Computed values

Calculations on BaMn3S4 (space group Pnma) with r²SCAN yield a magnetization M of 0.00 Bohr magnetons per atom.
Calculations on magnesium tellurite (MgTeO₃) (space group Pbca) with HSE yield a calculated minimum direct band gap of 5.00 eV.
Calculations on Li₃Be₂(PO₄)F₄ (space group R3) with an optimally tuned hybrid (PBE-based) yield a calculated direct–fundamental bandgap difference (optimally tuned hybrid functional) of 0.00 eV, an optimally tuned αSR of 37.5 % and a quadratic spread of the Wannier function used to tune the functional of 1.28 Å².
With r²SCAN, we obtain for Hf3WN6 (space group P-31c) a magnetization M of 0.00 Bohr magnetons per atom.
With r²SCAN, we obtain for Be₂TeSe (space group I4̄2d) an enthalpy of formation of -0.67 eV per atom.
With r²SCAN, we obtain for tungsten tetraboride (WB₄) (space group P6₃/mmc) a magnetization M of 0.00 Bohr magnetons per atom.
Calculations on Mg₄CdS₅ (space group I4̄m2) with r²SCAN yield a cell volume per atom of 23.2 Å³ per atom.
With r²SCAN, we obtain for La₇B (space group P2/m) (remark: the magnetic order is undecided) a magnetization M of 0.00 Bohr magnetons per atom.
Calculations on ZnGa(CN₂)N (space group Pmc2₁) with r²SCAN+rVV10 yield a magnetization M of 0.00 Bohr magnetons per atom.
Calculations on Si₃O₄N₂H₂ (space group C2/c) with r²SCAN+rVV10 yield a shear modulus of 32 GPa and a Young's modulus of 79 GPa.
With r²SCAN, we obtain for TaNb₂C₃ (space group P6₃/mmc) a compression modulus of 320 GPa.
Calculations on AlIrO3 (space group R3c) with r²SCAN yield a density of 9.08 g/cm³, an energy relative to competing phases of 209 meV/atom and a cohesive energy (E_coh) of 5.72 eV per atom.